DFT results

| Formula | Space group | Case | Theory | Remark | Workfunction [eV] |
|---|---|---|---|---|---|
| Pt2In3 | P-3m1 | (0001) surface, 5.5 Å film | DFT (r2SCAN) | doubtful | 4.3 |
| GaZn$_2$Ti$_3$ | P4/mmm | (101) facet, 8.1 Å film | v2-sregTM | - | 4.0 |